Computed values

methylated amorphous SiO2 (a model of SiOCH), with 2.8 Si-CH3 and 1.4 OH per nm², reaction [C4H10O3P]* + Ru(chd)(CO)3 → [C4H10O3P]Ru(chd)(CO)2* + CO (Ru(chd)(CO)3 = tricarbonyl(1,3-cyclohexadiene)ruthenium) at a full inhibitor layer of butylphosphonic acid (bound by BuPO3H2 + OH* → PC4H10O3* + H2O; 0.7 per nm²), 1.45 nm² cell, gas at 10 Pa / transition-state theory on optB88-vdW//r²SCAN+rVV10 (remark: not checked against measurements; an unconfirmed saddle; one patch of a glass that a learned potential made; the slab may have a lower form; with estimated vibrations) / common logarithm of the net per-site reaction rate in s⁻¹ at 150 °C, competition from other reactions ignored: -21.3 / common logarithm of the net per-site reaction rate in s⁻¹ at 250 °C, competition from other reactions ignored: -17.7 / common logarithm of the net per-site reaction rate in s⁻¹ at 350 °C, competition from other reactions ignored: -15.3